ordered In₀.₅Ga₀.₅N (#8), -1.5% uniaxial strain along [001]; GFN1-xTB (tight binding); average volume per atom 14.8 Å³ per atom
ordered Ga₀.₅Al₀.₅Sb (#8), +1% biaxial strain in the (001) plane; AM05; average volume per atom 23.1 Å³ per atom
Sc₂AlGaN₄ (#8); PET-OMat-S (machine-learned potential); average volume per atom 10.4 Å³ per atom
In₂Ga₃AlSb₆ (#156); r²SCAN; average volume per atom 31.0 Å³ per atom
InBC (#187); GGA-PBE; average volume per atom 12.5 Å³ per atom
SrAlSiH (#156); SCAN; average volume per atom 19.0 Å³ per atom
Mg₂MnVF₁₀ (#14); PBE+U; average volume per atom 13.0 Å³ per atom
ordered Mo₀.₂₅W₀.₇₅ (#225); r²SCAN; average volume per atom 15.9 Å³ per atom